DFT results

reactant complex of the gas-phase ligand exchange Hf(N(CH3)2)4 + Al(CH3)3 → Hf(N(CH3)2)3(CH3) + Al(N(CH3)2)(CH3)2, spin singlet by ωB97X-D3(BJ) → Al–N separation for the bond created by the reaction 1.92 Å, MBO of the Al–N bond that forms in the reaction 0.56